Calculated properties

r2SCAN+SOC predicts that K4Zn4As2BiSb in I4mm (remark: doubtful: so small a gap may close between the k-points) has a theoretical Eg of 0.05 eV. DFT-PBEsol predicts that BaGe5 in P6/mmm has a bulk modulus K of 55 GPa. DD-r2SCANH gives CH7N7O4 in Pc (at 3 GPa) a theoretical direct band gap of 5.368 eV. DFT-PBEsol predicts that La2Rh3Ag in R-3m has a ΔEf of -0.52 eV/atom. LAK predicts that Sr2MgSe3 in Immm has a theoretical direct band gap of 3.216 eV. CHGNet 0.3.0 (machine-learned potential) predicts that Sr2Al2O5 in P4/mmm (remark: without LO-TO splitting) has a highest Γ-point phonon frequency of 732 1/cm. mTASK predicts that thortveitite-type Mg2As2O7 in C2/m (+2% uniaxial strain along [010]) has an orientationally averaged effective hole mass (harmonic average) of 1.620 mₑ and a median photon energy of the optical transitions of 13.15 eV. DFT-PBEsol gives Pb3MgSe4 in I4/mmm a bulk modulus K of 55 GPa. hybrid DFT (HSE06) predicts that Li2RhGa in F-43m (-2.4% biaxial strain in the (001) plane) has a mean density of states in a window of roughly ±0.2 eV centred on EF of 0.260 states/eV per atom, an average Fermi velocity of 9.548 10⁵ m/s and a ⟨σ∥⟩ (tension positive) of -1.219 GPa. Experimentally, unstrained AlAs (F-43m) has a smallest direct gap of 3.13 eV. DFT-PBEsol gives zinc-blende AlAs (-3% biaxial strain in the (001) plane, other dimensions held) a theoretical direct band gap of 2.316 eV. DFT (r2SCAN) predicts that ordered Cs2Na0.5Li0.5BP2 in Cm has a Cs-site bond distance averaged over the first neighbor shell of 3.720 angstrom. WC gives ScSeO in P-1 (remark: doubtful: the k-mesh, or the interpolation on it, may be too coarse) a theoretical Eg of 0.00 eV.